First-principles data

PET-OMat-S (machine-learned potential) predicts that ZrMo5 [Cmmm, orthorhombic] has a lowest optical phonon at the zone centre (negative if imaginary) of 168.6 cm⁻¹. PET-OMat-S (machine-learned potential) gives Pb3Ge3Si2 [R3m, rhombohedral] a lowest optical phonon at the zone centre (negative if imaginary) of 12.54 cm⁻¹. MEAM (force field) predicts that L12 TiPd3 [Pm-3m] has a lowest optical phonon at the zone centre (negative if imaginary) of 133.0 cm⁻¹. PET-OMat-S (machine-learned potential) gives UIr3B2 [P6/mmm, hexagonal] a lowest optical phonon at the zone centre (negative if imaginary) of 62.89 cm⁻¹.